Task: estimate the HISS+SOC result for a (1 1 0)-oriented surface of cubic V3Ir (No. 225) (8.4 Å slab).
Answer: electron work function 4.9 eV

Task: estimate the r2SCAN+rVV10 result for a (11-20)-oriented surface of trigonal CrMoCN (No. 156) (8.3 Å slab).
Answer: electron work function 4.2 eV

Task: estimate the r2SCAN+rVV10 result for a (1 0 0)-oriented surface of orthorhombic InGaPSb (No. 25) (6.3 Å slab) (remark: doubtful).
Answer: electron work function 4.6 eV

Q: What does DFT-r2SCAN give for a (0 0 1)-oriented surface of cubic NaMoF6 (No. 225) (12.5 Å slab) (remark: doubtful: the run may have ended in a false, metastable or unconverged electronic or spin state)?
A: The electron work function is 6.0 eV.

Task: estimate the r2SCAN+rVV10 result for As substituting for Te in a sheet of WSTe (1 in 12) (remark: doubtful).
Answer: electron work function 5.3 eV

Task: estimate the DFT-r2SCAN result for a (0 1 0)-oriented surface of orthorhombic RhSn4 (No. 68) (11.5 Å slab).
Answer: electron work function 4.4 eV

Task: estimate the DFT-PBEsol result for a (1 1 0)-oriented surface of tetragonal Rh3Pd (No. 123) (7.6 Å slab).
Answer: electron work function 5.2 eV

Q: What does DFT-r2SCAN give for a (1 0 0)-oriented surface of tetragonal SrMg2Ag4 (No. 139) (14.3 Å slab)?
A: The electron work function is 3.9 eV.

Task: estimate the DFT-PBEsol result for the (311) surface of BaBi3 (Pm-3m) (9.1 Å film).
Answer: electron work function 3.3 eV

Task: estimate the DFT-HSE06 result for a (0 1 0)-oriented surface of orthorhombic Ca6Pt5Ag (No. 65) (14.6 Å slab).
Answer: electron work function 2.9 eV

Q: What does r2SCAN+D3(BJ)-ATM give for a 2D form of monoclinic WMo3ReS10 (No. 8) (thickness 1 layer)?
A: The electron work function is 4.3 eV.

Q: What does HSEsol give for a (1 0 0)-oriented surface of tetragonal CaCo2Si2 (No. 139) (11.5 Å slab)?
A: The electron work function is 4.1 eV.

Q: What does r2SCAN+D3(BJ)+SOC give for a (0 1 0)-oriented surface of monoclinic InGeTe3 (No. 11) (8.5 Å slab)?
A: The electron work function is 5.2 eV.

Task: estimate the DFT-r2SCAN result for a (0 0 1)-oriented surface of tetragonal ZrNi4P2 (No. 136) (3.5 Å slab).
Answer: electron work function 4.5 eV

Task: estimate the DFT-PBEsol result for the (100) surface of SrPtAgGa2 (P4/nmm) (4.4 Å film).
Answer: electron work function 3.3 eV

Task: estimate the DFT-HSE06 result for a (1 0 0)-oriented surface of tetragonal Ti2Ni2CuAl5 (No. 127) (8.7 Å slab).
Answer: electron work function 4.4 eV